Computed values

r2SCAN+rVV10 run on rhombohedral Rb₃Dy₃TeS₈ in R3̄m, rhombohedral finished: S 3p orbital occupancy per atom = 4.8, occupied S 3p band center relative to the valence band maximum = -1.79 eV
DFT (r2SCAN) run on ψ-Au₃In₂ finished: Re(ε) at 633 nm = -17, imaginary relative permittivity (2nk) at 633 nm = 19
DFT (r2SCAN) run on Mg3Pd4In4 in Immm finished: E_form = -0.51 eV/atom
DFT (r2SCAN) run on tetragonal TaRu₂Zn in P4/mmm, tetragonal finished: interband ε2 at 3 eV = 24, interband ε2 at 5 eV = 15